Computed values

At the DFT (r2SCAN) level, Pd21Pb2P6 (Fm-3m) shows a bulk modulus B of 166 GPa. According to DFT (r2SCAN), ternary skutterudite Rh2Ge3S3 (R-3) has a bulk modulus B of 122 GPa. According to DFT (r2SCAN), ThGa2 (P6/mmm) has a bulk modulus B of 101 GPa. According to DFT (r2SCAN), IrZn4 (I4/m) has a bulk modulus B of 140 GPa. According to DFT (r2SCAN), FeCo3Al2 (P-3m1) has a bulk modulus B of 194 GPa. At the DFT (PBEsol) level, Nb3NiSi3 (C2/m) shows a bulk modulus B of 209 GPa. According to r2SCAN+rVV10, lanthanum hexaboride (Pm-3m) has a bulk modulus B of 183 GPa. Experiment gives it a bulk modulus of 164 GPa (CaB6 type). According to DFT (r2SCAN), CePd7Au4 (P-1) has a bulk modulus B of 156 GPa. At the DFT (r2SCAN) level, PrMg2Ni7Al2 (R-3m) shows a bulk modulus B of 124 GPa. At the DFT (r2SCAN) level, ZrNiSb (Pnma) shows a bulk modulus B of 145 GPa. At the DFT (r2SCAN) level, CaNi4Ga2 (P4_2/mnm) shows a bulk modulus B of 129 GPa. According to r2SCAN+rVV10, Ag2CdSiSe4 (I-42m) has a bulk modulus B of 57 GPa.